coherent, periodic (001) multilayer of perovskite-phase SrTiO₃ and SrZrO₃, 2 and 2 cation planes in turn, stress-free, space group Pmc21, pseudocubic axes a ≤ b, single domain at 0 K and fixed strain | LDA (remark: the same calculation in r2SCAN+rVV10 missed its lab check; the cell is polar, so this may be a frozen ferroelectric's response; omits the quantum motion that keeps real SrTiO3 non-polar) | k value normal to the layers between fields of ±1 MV/cm 53.3 | induced dipole moment per unit volume perpendicular to the layers at 1 MV/cm 4.63 μC/cm2 | energy-storage density W at E = 1 MV/cm (E ⊥ layers) 2.31 J/cm³
RuSi (ruthenium monosilicide) in No. 221, vacancy-mediated Nb diffusion, occupying the Si lattice site, associated with a missing Si atom | r²SCAN | niobium Bader net charge in the minimum-energy state 1.43 e | m_Nb, lowest-energy state 0 μ_B | ground-state relaxation volume 1.2 Å3 | shortest Nb–Ru interatomic distance in the most stable configuration 2.54 Å | shortest Nb–Si interatomic distance in the most stable configuration 2.91 Å
pristine (0001) facet of β-phase Si₃N₄, C atom (bonded to H, N and 2 C; one of 2 alike) of intact adsorbed SiH3(NiPr2), coverage = 0.67/nm2 | r²SCAN+rVV10 (remark: the surface is metastable, as it has a lower form; at best metastable, as a reacted form is lower) | d(C–H) 1.09 Å | d(C–N) 1.48 Å | r(C-C) 1.53 Å | vertical distance above the highest heavy atom of the adsorbate-free surface 2.7 Å
O vacancy in the interfacial region between Al₂O₃ and the As-terminated GaAs(001) substrate, 1.8 Å into the amorphous Al2O3 from interface 1, the upper As-terminated (001) face of GaAs against Al2O3, total charge 0, reaction: the O vacancy + H2 → 2 H on its cations | HISS (remark: one path at one site in one model; not checked against measurements) | energy of reaction (final minus initial state) -0.67 eV
amorphous 1:3:6 indium-gallium-zinc oxide, O atom (bonded to 2 In and 2 Zn; 3.06 Å from the defect) at interstitial H (charge -1; as a hydroxyl; nearest metals Ga at 2.5 Å, Zn at 2.5 Å, In at 3.0 Å, In at 3.0 Å and Ga at 3.0 Å) | r²SCAN (remark: such values missed their lab check; a learned potential made the glass; it may ionize in a larger cell; metals trap two of the electrons, and in HSE06 such forms are almost never as stable as charge +1) | ¹⁷O C_Q -2.98 MHz | electric field gradient asymmetry parameter 0.64
non-crystalline In-Ga oxide of metal composition In:Ga = 1:5, O atom (neighbours Ga at 1.88 Å (which has 4 O), Ga at 1.90 Å (5 O), Ga at 1.91 Å (5 O)), pristine structure from quench run 8 | LAK ΔSCF on r²SCAN geometries (remark: not checked against measurements; a learned potential made the glass) | O 1s BE shift vs. mean O BE of the defect-free film 0.58 eV
RhCl(CO)₂ adsorbed on silicon-terminated RhSi(011) with the MnP structure (lattice axes b < a < c) and a precoverage of 7.6 I per nm², 1.58 nm² surface supercell | r²SCAN+rVV10//rev-vdW-DF2 (remark: the same calculation in rev-vdW-DF2 missed its lab check on clean surfaces) | adsorption energy E_ads (negative = bound) -1.42 eV
amorphous 10:1:1 indium-gallium-zinc oxide, Zn atom (bonded to 5 O; 2.63 Å from the defect) at an O vacancy holding one H (charge -1; as H on metal; the missing O was bonded to 4 In; nearest metals In at 2.0 Å, In at 2.4 Å, Zn at 2.6 Å, In at 2.8 Å and In at 2.8 Å) | r²SCAN (remark: such values missed their lab check; a learned potential made the glass; it may ionize in a larger cell; metals trap two of the electrons, and in HSE06 such forms are almost never as stable as charge +1; includes a lasting rearrangement of the glass) | ⁶⁷Zn NMR quadrupolar coupling parameter C_Q 16.0 MHz | electric field gradient asymmetry parameter 0.58
non-crystalline Ga-Zn oxide of metal composition Ga:Zn = 2:1, O atom (neighbours Ga at 1.86 Å (which has 4 O), Ga at 1.89 Å (3 O), Zn at 1.98 Å (4 O); 3.79 Å from the defect) at an O vacancy holding one H (charge 0; as H on metal; the missing O was bonded to 2 Ga and 1 Zn; nearest metals Ga at 1.8 Å, Ga at 1.9 Å, Zn at 3.3 Å, Ga at 3.3 Å and Ga at 3.3 Å) | r²SCAN (remark: a learned potential made the glass; the structure isn't a minimum in HSE06; it may ionize in a larger cell; this form is never the stable one in HSE06) | s contribution to the local spin moment in the PAW sphere 0.010 electrons | on-site p spin magnetisation within the PAW radius 0.053 electrons
SiBrN(CH₃)₂* scission to SiN(CH₃)₂* + Br* on Si-terminated ZrSi₂ (021) (axis convention c < a < b) | rev-vdW-DF2 (remark: the barrier may be too low, as DFT didn't follow the whole path) | Si-Br separation at the saddle point for the dissociating bond 3.03 Å | imaginary frequency of the transition state (magnitude, rigid slab) 10 1/cm | net atomic Bader charges summed over the adsorbate in the transition state -0.50 e | ΔE_ZPE‡ for the forward reaction -0.01 eV
F on O's site in amorphous In-Ga-Zn oxide (In:Ga:Zn = 2:1:3), at an O site originally bonded to In at 2.05 Å, Zn at 2.16 Å, In at 2.28 Å, In at 2.29 Å | r²SCAN (remark: a learned potential made the glass; not checked against measurements; one site in one model) | Fermi level, counted upwards from the conduction band minimum, at which the ion takes two electrons and parts into a neutral O vacancy and a distant ion (charge +1) 0.92 eV
SiH2(NEt2)2 adsorbed on bare β-Ga2O3(010), adsorbed as the whole molecule, 0.49 per square nanometre | HSE06-D3//r²SCAN+rVV10 (remark: not checked against measurements; partly dissociated, with a bond stretched by over 18%; the surface is metastable, as it has a lower form; at best metastable, as a reacted form is lower in r2SCAN+rVV10) | adsorption energy (negative if bound) -3.05 eV
H:Si(100)-2×1 with both atoms of every dimer singly terminated, reaction Si-H* + AlMe2Cl → Si-Me* + AlHMeCl (ligand's swap with surface hydrogen), 1.18 nm² surface cell | rev-vdW-DF2//r²SCAN+rVV10 (remark: not checked against measurements) | adsorption energy E_ads of the reactant (negative = exothermic) -0.58 eV | energy of reaction ΔE_r (reactants and products both separated) 0.01 eV | ΔE (separated reactants → adsorbed products, before desorption) -0.45 eV | desorption energy of the gas-phase product 0.46 eV
polar Pca2₁ HfO₂ containing Ba on 6.25% of cation sites together with compensating O-site vacancies on 3.12% of O sites, Hf₃₀Ba₂O₆₂ SQS (one configuration), (001) film strained biaxially by -2%, collective polarization reversal, anions crossing the cation planes, Pbcm-mediated | LDA (remark: the same calculation in r2SCAN+rVV10 missed its lab check; real films switch at far lower fields) | homogeneous-switching coercive field from the path's steepest slope, forward 21.4 MV/cm | backward-switching intrinsic E_c, from the steepest gradient of the energy–polarization path 18.5 MV/cm
amorphous SiO2 on amorphous InGaZnO4, In atom (bonded to 3 O at 2.00 to 2.27 Å and 1 N at 2.09 Å; bonded to the added N; 0.1 Å into the amorphous SiO2 from the interface) at an O vacancy with added N (charge -1; 1.3 Å into the amorphous InGaZnO4 from the interface) in a stack | r²SCAN ΔSCF on HSE06 geometries (remark: atoms' shifts narrowly missed their lab check; one small model of the interface; includes this model's interface dipole) | core-level shift (CLS) of In 3d from its mean binding energy inside the pristine (defect-free) amorphous InGaZnO₄ -0.47 eV
amorphous 5:1:6 indium-gallium-zinc oxide, O atom (of a hydroxyl; neighbours In at 2.06 Å (which has 6 O), In at 2.42 Å (5 O); H at 0.983 Å; 0.98 Å from the defect) at interstitial H (charge +1; as a hydroxyl; nearest metals Ga at 2.4 Å, In at 2.6 Å, Zn at 2.9 Å, In at 3.1 Å and In at 3.2 Å) | LAK ΔSCF on r²SCAN geometries (remark: a learned potential made the glass; without the cell's charged background, about 0.2 eV higher per unit of positive charge) | O 1s BE shift vs. mean O BE of the defect-free film 1.07 eV
Q³ α-cristobalite SiO₂(101) surface (4.9 SiOH nm⁻²), band of the Si-O stretch of OH bonded to Si (mixed with the bend of OH bonded to Si; motion of the slab's own bonds; 5 modes per cell) at the reacting site before the step O-H* + Hf(NEtMe)4 → O-Hf(NEtMe)3* + HNEtMe, 1.6 nm² supercell | rev-vdW-DF2 (remark: such values missed their lab check in r2SCAN+rVV10) | intensity-weighted mean harmonic frequency 894 1/cm
one O atom on free-standing monolayer 1H-MoS₂ with two S vacancies, one in each face and as close as they can be | RPBE-D3(0) on r²SCAN+rVV10 geometries (remark: r2SCAN+rVV10 missed the one such barrier measured; bonds of the sheet break open; only between two bound sites, not for getting free; assumes that the spin changes freely; leaving the opening costs more; partly strain, at r2SCAN+rVV10's lattice constant) | activation energy for crossing the sheet from the site where it lands 1.37 eV
alpha-Al2O3 in R-3c, Hf on Al's site next to Zr on Al's site, charge -2, atom: O with 2 Al at 1.73 to 1.78 Å, 1 Hf at 2.11 Å and 1 Zr at 2.13 Å, 2.1 Å from the defect | r²SCAN | ground-state Bader charge of O -1.56 e | Bader charge difference Δq of O (defective minus pristine crystal) 0.11 e
4H-carborundum, point defect Au_Si, 4H polytype, charge -2, spin 1/2, on the hexagonal site of Si, about Cs symmetry, nucleus: C with 4 Si at 1.87 to 1.90 Å, 4.79 Å from the atom with the most spin, mean of 4 alike | PBEsol on HSE06 geometries | carbon-13 contact hyperfine coupling 4.44 MHz | dipolar ¹³C hyperfine coupling constant T (A∥ = a_iso + 2T) 1.32 MHz | spin density integrated over the atom's Voronoi cell 0.012 electrons
GaP (gallium(III) phosphide), (Hᵢ–Te_P) defect complex, charge +1, spin 1/2, about Cs symmetry, nucleus: P with 4 Ga at 2.36 to 2.37 Å, 2.36 Å from the atom with the most spin, mean of 2 alike | DD-PBE0 on HSE06 geometries (remark: this charge is never the stable one) | spin density integrated over the atom's Voronoi cell 0.039 electrons
AcOH adsorbed on the bare InAs(110) surface, adsorbed as the whole molecule, 0.64 per square nanometre | RPBE-D3//r²SCAN+rVV10 (remark: the same calculation in r2SCAN+rVV10 missed its lab check) | adsorption energy (negative if bound) -0.68 eV
Ti(OiPr)4 adsorbed on fluorinated monoclinic ZrO2(-111), with 18.0 F per nm², adsorbed as the whole molecule, 0.56 per square nanometre | r²SCAN+rVV10 (remark: not checked against measurements; the surface is metastable, as it has a lower form; a bond of the surface opens) | adsorption energy (negative if bound) -2.40 eV
pristine (001) facet of anatase TiO₂, etch step *TiCl3 + HCl(g) → *TiCl3-Cl + H (on 1 Cl) (HCl splitting its H-Cl bond; once the site has reacted with 3 HCl), surface unit cell of 1.28 nm² | r²SCAN+rVV10 (remark: the saddle covers only a later part of the step; the surface is metastable, as it has a lower form) | zero-point vibrational energy correction to the barrier from the adsorbed state -0.03 eV | ZPVE correction to the saddle-point energy relative to isolated reactants 0.05 eV